Computed values

Within HSE06, rhombohedral Ba₂PCl in R3̄m is found to have a calculated E_gap of 1.8 eV.
Within r2SCAN, tetragonal ScTi₂Ni₄Pd₅ in P4/mmm is found to have a bulk modulus B of 186 GPa.
MgTl2SiP4 in I-42m was studied in G0W0 with spin-orbit coupling, where its calculated E_gap equals 1.3 eV.
triclinic LiCrF₆(012) in P1̄ was studied in r2SCAN+U+rVV10, where its surface formation energy equals 0.2 J/m².
Within r2SCAN, the (110) surface of SiSe2 in I-43m is found to have a surface formation energy of 0.4 J/m².
Within HSE06, CrNb4S4 in I4/m is found to have a calculated E_gap of 0.0 eV.
orthorhombic K₁₆Cd₈OTe₁₅(010) in Pmn2₁ was studied in the study of a molecule's splitting in DFT (r2SCAN, on a path from the gas that only a learned potential relaxed) (remark: on (010)), where its r2SCAN H₂O(g) dissociative chemisorption barrier equals 0.00 eV.
monoclinic MnIn₁₈Ga₁₇As₃₅Se in Pm was studied in r2SCAN+rVV10, where its largest atomic magnetic moment equals 4.16 Bohr magnetons and its min(E_non-FM) − E_FM equals -4 meV per magnetic atom.
Si(As) in chalcopyrite GaAlAs₂ in I4̄2d was studied in the study of a defect (r2SCAN+rVV10, against HSE06's band edges), where its formation energy of the defect with the Fermi level at mid-gap, under growth conditions that favour it equals 0.57 eV.
Within r2SCAN+rVV10, trigonal Cs₂Ge₃Te₄ in P3̄ is found to have a volume per atom of 39 Å³ per atom.
Sc2SbSe in Pmmn was studied in r2SCAN, where its magnetic moment equals 0.0 μB/atom.
orthorhombic YCo₂Al in Pmma was studied in r2SCAN, where its bulk modulus B equals 97 GPa.
A (100) slab of cubic technetium mononitride (TcN) in Pm3̄m was studied in r2SCAN, where its surface formation energy equals 1.6 J/m².
Ag2BiO4 in I41/a was studied in r2SCAN, where its volume per atom equals 13 Å³ per atom.
Within r2SCAN+rVV10, rhombohedral CaY₂Te₄ in R3̄m is found to have a calculated E_gap of 1.4 eV.
triclinic CNS₂F₅(11̄1) in P1̄ was studied in r2SCAN+rVV10, where its surface formation energy equals 0.1 J/m².